Within HSE06, Cd2SeTe(0 1 0) (#8) (11.1 Å thick film) is found to have a surface energy of 0.22 J/m2.
Within PBEsol, AgAu2InSb2 (#115) is found to have a DOS within ~0.4 eV of E_F of 0.368 states/eV per atom.
Within HSE06, Hf7CrZn4N4 (Cm) is found to have a theoretical E_g of 0.00 eV.
Within r2SCAN, Cr6AlGe (#200) is found to have a unit-cell parameter a of 4.544 Å, a volumetric mass density of 7.284 g/cm³, an avg. NN distance r_NN of 2.330 Å and a mean separation ⟨d⟩ between aluminum and its 12 closest neighbors of 2.537 Å.